According to PBEsol, tetragonal BaZnSi$_2$N$_4$ in I$\bar{4}$ has an effective mass of electrons of 0.30 m_0.
According to r2SCAN, orthorhombic Al$_4$InNAs$_4$ in Imm2 has an effective mass of electrons of 0.13 m_0.
At the r2SCAN level, rhombohedral Ba$_2$PtSe in R$\bar{3}$m shows an effective mass of electrons of 0.35 m_0.
According to HLE17, In4TeSeS2 in Cm has an effective mass of electrons of 0.18 m_0.
According to HSE06, trigonal BaAg$_2$Te$_2$ in P$\bar{3}$m1 has an effective mass of electrons of 0.15 m_0.
According to LDA, monoclinic Rb$_2$KTlCl$_4$ in P2/m has an effective mass of electrons of 0.59 m_0.
At the GAM level, tetragonal CuAgZnGeS$_4$ in I$\bar{4}$ shows an effective mass of electrons of 0.18 m_0.
According to PBEsol, MgGaAsO in Pca21 has an effective mass of electrons of 0.15 m_0.